compound, space group, method, formation energy [eV per atom]
Li3YPt2In2, P-4m2, PBEsol, -0.7
Ga3IrCa2, P63/mmc, r2SCAN, -0.7